Simulation summary

| Compound | System | Method | Remark | Dissociation energy at 0 K [eV] |
|---|---|---|---|---|
| gas-phase dissociation AlMe2(NC4H8) → AlMe2 + NC4H8 | ligand: pyrrolidino | r2SCAN-D4//ωB97X-D3(BJ) | not checked against measurements | 3.72 |
| pyridine-ligated WOCl$_4$ losing atomic Cl in the gas phase to form WOCl$_3$(py) | py: pyridine | B2GP-PLYP-D3(BJ)//ωB97X-D3(BJ) | not checked against measurements | 2.58 |
| gas-phase dissociation AlCl2(dmae) → AlCl(dmae) + Cl | dmae: 2-dimethylaminoethoxo | CCSD(T)//ωB97X-D3(BJ) | not checked against measurements | 5.41 |
| gas-phase dissociation GeMe3(dmp) → GeMe2(dmp) + CH3 | dmp: 3-dimethylaminopropyl | ωB97M-V//ωB97X-D3(BJ) | not checked against measurements | 3.40 |
| gas-phase dissociation BMe3(NHMe2) → BMe2(NHMe2) + CH3 | - | r2SCAN-D4//ωB97X-D3(BJ) | not checked against measurements | 3.70 |
| the gas-phase dissociation Nb(SiMe3)Cl4 → Nb(SiMe3)Cl3 + Cl | - | B2GP-PLYP-D3(BJ)//ωB97X-D3(BJ) | not checked against measurements | 3.46 |
| the gas-phase dissociation LaCp2(SH) → LaCp2 + SH | - | r2SCAN-D4//ωB97X-D3(BJ) | not checked against measurements | 3.91 |
| gas-phase dissociation Ti(GeH3)(NMe2)3 → Ti(NMe2)3 + GeH3 | - | B2GP-PLYP-D3(BJ)//ωB97X-D3(BJ) | not checked against measurements | 2.84 |
| gas-phase dissociation Se(tBu)2 → Se(tBu) + tBu | - | ωB97M-V//ωB97X-D3(BJ) | not checked against measurements | 2.33 |
| gas-phase dissociation V(NtBu)I3 → VI3 + NtBu | - | r2SCAN-D4//ωB97X-D3(BJ) | not checked against measurements; the double hybrid and the other functionals disagree | 4.30 |
| gas-phase dissociation LaH(tBu)2 → LaH(tBu) + tBu | - | PBE0-D3(BJ)//ωB97X-D3(BJ) | not checked against measurements | 2.31 |
| the gas-phase dissociation MoCl5(hmds) → MoCl5 + hmds | hmds: bis(trimethylsilyl)amido | PBE0-D3(BJ)//ωB97X-D3(BJ) | not checked against measurements; the double hybrid and the other functionals disagree | 1.39 |
| gas-phase dissociation Ga(SiMe3)Cl2 → GaCl2 + SiMe3 | - | CCSD(T)//ωB97X-D3(BJ) | not checked against measurements | 3.19 |
| gas-phase dissociation AsMe2(NEt2) → AsMe2 + NEt2 | - | B2GP-PLYP-D3(BJ)//ωB97X-D3(BJ) | not checked against measurements | 2.39 |
| the gas-phase dissociation Mn(OH)(Me-amd) → Mn(Me-amd) + OH | Me-amd: N,N'-dimethylacetamidinato | PBE0-D3(BJ)//ωB97X-D3(BJ) | not checked against measurements | 4.29 |
| gas-phase dissociation CrCpF → CrCp + F | - | r2SCAN-D4//ωB97X-D3(BJ) | not checked against measurements | 5.73 |
| the gas-phase dissociation SiF3(hmds) → SiF3 + hmds | hmds: bis(trimethylsilyl)amido | r2SCAN-D4//ωB97X-D3(BJ) | not checked against measurements | 5.03 |
| gas-phase dissociation LaH(OEt)2 → La(OEt)2 + H | - | B2GP-PLYP-D3(BJ)//ωB97X-D3(BJ) | not checked against measurements | 2.65 |
| bond scission in a free Mn(CF$_3$)(CO)$_4$ molecule to form Mn(CF$_3$)(CO)$_3$ and CO | - | r2SCAN-D4//ωB97X-D3(BJ) | not checked against measurements | 1.65 |
| gas-phase dissociation LaCl3(PMe3) → LaCl3 + PMe3 | - | B2GP-PLYP-D3(BJ)//ωB97X-D3(BJ) | not checked against measurements | 1.44 |
| gas-phase dissociation Sn(OH)(iPr-amd) → Sn(OH) + iPr-amd | iPr-amd: N,N'-diisopropylacetamidinato | PBE0-D3(BJ)//ωB97X-D3(BJ) | not checked against measurements | 3.50 |
| the gas-phase dissociation ZrH(iPr)3 → ZrH(iPr)2 + iPr | - | B2GP-PLYP-D3(BJ)//ωB97X-D3(BJ) | not checked against measurements | 2.82 |
| gas-phase dissociation La(OH)(OiPr)2 → La(OH)(OiPr) + OiPr | - | r2SCAN-D4//ωB97X-D3(BJ) | not checked against measurements | 4.48 |
| gas-phase dissociation BMe2(SiMe3) → BMe2 + SiMe3 | - | r2SCAN-D4//ωB97X-D3(BJ) | not checked against measurements | 3.31 |